Computed values

## amorphous oxide of In and Ga in the atomic ratio 1:2, Ga atom (bonded to 4 O at 1.77 to 1.91 Å), sample 5, generated by quenching, no defect introduced
LAK on r2SCAN geometries results
remark: such values missed their lab check; a learned potential made the glass
quadrupole coupling C_Q of ⁷¹Ga: 24.5 MHz

## a-Ga2O3, Ga atom (bonded to 4 O; 2.52 Å from the defect) at interstitial H (charge +1; as a hydroxyl; nearest metals Ga at 2.3 Å, Ga at 2.3 Å, Ga at 2.5 Å, Ga at 2.5 Å and Ga at 3.1 Å)
LAK on r2SCAN geometries results
remark: such values missed their lab check; a learned potential made the glass
quadrupole coupling C_Q of ⁷¹Ga: 6.7 MHz

## amorphous In-Ga oxide (In:Ga = 1:5), Ga atom (bonded to 4 O; 3.60 Å from the defect) at an O vacancy holding one H (charge +1; as H on metal; the missing O was bonded to 1 In and 2 Ga; nearest metals Ga at 1.6 Å, Ga at 2.0 Å, In at 2.5 Å, Ga at 3.3 Å and Ga at 3.6 Å)
HSE06 on r2SCAN geometries results
remark: such values missed their lab check; a learned potential made the glass
quadrupole coupling C_Q of ⁷¹Ga: 24.6 MHz

## amorphous oxide of Ga and Zn in the atomic ratio 2:1, Ga atom (bonded to 4 O; 3.80 Å from the defect) at interstitial H (charge -1; as H on metal; nearest metals Zn at 1.6 Å, Ga at 1.9 Å, Ga at 2.9 Å, Ga at 2.9 Å and Ga at 3.0 Å)
HSE06 on r2SCAN geometries results
remark: such values missed their lab check; a learned potential made the glass; usually not the lowest form at this charge
quadrupole coupling C_Q of ⁷¹Ga: 18.4 MHz

## In-Ga-Zn oxide (amorphous, 1:4:1 metal atomic ratio), Ga atom (bonded to 6 O; 3.63 Å from the defect) at interstitial H (charge +1; as a hydroxyl; nearest metals Ga at 2.3 Å, Zn at 2.4 Å, Zn at 2.4 Å, Ga at 2.7 Å and Ga at 3.0 Å)
r²SCAN results
remark: such values missed their lab check; a learned potential made the glass
quadrupole coupling C_Q of ⁷¹Ga: 8.2 MHz
field-gradient asymmetry η: 0.83

## In-Ga-Zn oxide (amorphous, 3:2:1 metal atomic ratio), Ga atom (bonded to 5 O; 3.41 Å from the defect) at an O vacancy (charge +2; the missing O was bonded to 1 In and 2 Ga; nearest metals In at 1.9 Å, Ga at 2.2 Å, Ga at 2.7 Å, Ga at 3.4 Å and Ga at 3.5 Å)
r²SCAN results
remark: such values missed their lab check; a learned potential made the glass; includes a lasting rearrangement of the glass
quadrupole coupling C_Q of ⁷¹Ga: -19.2 MHz
field-gradient asymmetry η: 0.51

## amorphous oxide of Ga and Zn in the atomic ratio 1:1, Ga atom (bonded to 4 O; 2.94 Å from the defect) at an O vacancy (charge +2; the missing O was bonded to 2 Ga and 1 Zn; nearest metals Zn at 2.5 Å, Ga at 2.9 Å, Ga at 2.9 Å, Zn at 2.9 Å and Ga at 3.1 Å)
r²SCAN results
remark: such values missed their lab check; a learned potential made the glass; includes a lasting rearrangement of the glass
quadrupole coupling C_Q of ⁷¹Ga: -33.8 MHz
field-gradient asymmetry η: 0.88